- Cs₂GeCl₆ (caesium hexachlorogermanate), (111) slab, about 11 Å thick, with Li for the outermost Cs: DFT-HSE06 electron affinity (EA) 5.38 eV
- zinc orthosilicate phase II, (110) slab, 5.0 Å film: DFT-PBEsol surface energy per unit area 0.82 J m⁻²
- ordered BeSe₀.₇₅S₀.₂₅ in #215: DFT-PBE εs 7.7
- Al₂InP₂As in #156: DFT-PBEsol lowest zone-center optical phonon frequency (negative if imaginary) 57.89 1/cm
- Zr4AgCu in C2/m, (100) surface, 11.4 Å film: DFT-r2SCAN near-Fermi-level density of states (DOS, window half-width ≈ 0.2 eV) 1.367 states/eV per atom
- wurtzite BP in P63mc: DFT-PBEsol largest normal-mode wavenumber at the simulation cell's Brillouin-zone center 807.8 1/cm
- trigonal strontium digermanide, (112̄0) slab, 10.3 Å film: RPBE+D3 work function φ 3.41 eV
- ordered Ge₂PBr₀.₅Cl₀.₅, Se on the Cl site in a sheet, 1 in 4: DFT-PBEsol substitutional energy 1.34 eV
- ZrHf₂C₃ in #164, (101̄0) slab, 11.3 Å film: DFT-r2SCAN calculated energy band gap 0.00 eV
- ordered Sc₀.₅Al₀.₅N in #123, (110) slab, 4.3 Å film: DFT-PBE surface energy per unit area 1.04 J m⁻²
- CuPt-ordered Ga₀.₅In₀.₅As, (112̄0) slab, 8.3 Å film: DFT (LDA) (remark: doubtful: it includes the strain energy of another functional's geometry) surface energy per unit area 0.65 J m⁻²
- CrPdSb₂, (101̄0) slab, about 7 Å thick, with As for the outermost Sb: DFT-PBE magnetization M 0.69 μB per atom
- Bi₄Te₂Se in #166: DFT-PBE (remark: doubtful: it includes the strain energy of another functional's geometry) formation energy per atom -0.23 eV per atom
- ordered In₀.₅Al₀.₅Sb in #160: PET-MAD-S 1.6 (machine-learned potential) formation energy per atom -0.24 eV per atom
- MoSeTe in P63mc, neutral Se interstitial, 24-atom cell, from the pure elements: PET-MAD-S 1.6 (machine-learned potential) (remark: doubtful: it includes the strain energy of another functional's geometry) formation energy 3.14 eV
- TaSiC2 in R3m, neutral C vacancy (next to 3 Si and 1 Ta), 28-atom cell, from the pure elements: AM05 (remark: doubtful: it includes the strain energy of another functional's geometry) formation energy 1.63 eV
- MgSiO₃ (magnesium metasilicate) in #12, (100) slab, 15.5 Å film: WC VBM depth below vacuum 6.55 eV
- TiTaSi4 in Amm2, neutral Si vacancy (site 3 of 4), 30-atom cell: DFT-r2SCAN near-Fermi-level density of states (DOS, window half-width ≈ 0.4 eV) 0.297 states/eV per atom
- alpha-titanium, (0001) slab, 11.5 Å film: DFT-PBEsol work function φ 4.57 eV [lab value: work function = 4.45 eV (hcp, (0001) face)]
- Cd₃SSeTe in #156, neutral Ar interstitial defect, 24-atom cell, from the pure elements: DFT-r2SCAN formation energy 2.30 eV
- ordered W₀.₂₅Mo₀.₇₅Te₀.₇₅S₀.₅Se₀.₇₅ in #6: LAK (remark: doubtful: it includes the strain energy of another functional's geometry) formation energy per atom -0.49 eV per atom
- InGa4As3Sb2 in Cm, (010) surface, 6.3 Å film: DFT (LDA) electron affinity (EA) 4.80 eV
- B1 lead monosulfide, (001) slab, 11.8 Å film: DFT-PBEsol surface energy per unit area 0.22 J m⁻²
- NiO8ICl in R3, sheet, 2 layers: DFT-r2SCAN (remark: doubtful) VBM depth below vacuum 8.66 eV
- LuS (lutetium monosulfide), (001) slab, about 11 Å thick, with Sc for the outermost Lu: DFT-PBEsol near-Fermi-level density of states (DOS, window half-width ≈ 0.2 eV) 0.611 states/eV per atom
- hexagonal diamond elemental silicon: GFN1-xTB (tight binding) elastic modulus C44 34.70 GPa, isotropic Poisson ratio (VRH) 0.272, speed of sound (longitudinal, polycrystalline) 8.208 km s⁻¹, S-wave velocity of the polycrystalline material 4.597 km s⁻¹, θD from elastic constants 543.4 K [lab value: Si (Fd-3m): Poisson's ratio = 0.22 (298 K), longitudinal speed of sound = 8.99 km/s (single crystal), Debye temperature = 640 K (bulk value); Si (diamond, Fd-3m): transverse speed of sound = 5.845 km/s (298 K)]
- B3 aluminum monophosphide, (110) slab, 9.7 Å film: DFT-PBE surface energy per unit area 0.90 J m⁻²
- ferroelectric lithium metaniobate in #161, (112̄0) slab, 5.1 Å film: DFT-PBEsol VBM depth below vacuum 6.37 eV
- MgGeN₂ (magnesium germanium nitride) in #160, neutral Ge interstitial, 28-atom cell: DFT-r2SCAN greatest distance moved by any host atom 1.609 Å
- ordered W₀.₅Mo₀.₅O₃ in #6: DFT-PBEsol (remark: doubtful) electron effective mass 0.82 mₑ
- GeCSi6 in R3, As substituting for Ge, 1 in 4: GFN1-xTB (tight binding) near-Fermi-level density of states (DOS, window half-width ≈ 0.4 eV) 0.301 states/eV per atom
- Sn₂Ir in #225, Sb on the Sn site, 6.25% Sb: DFT-PBE (remark: doubtful: the k-mesh, or the interpolation on it, may be too coarse) near-Fermi-level density of states (DOS, window half-width ≈ 0.4 eV) 0.412 states/eV per atom